## ZrCr3N4 in Cmmm
PET-OMat-S (machine-learned potential) results
formation energy from the elements: -0.8 eV per atom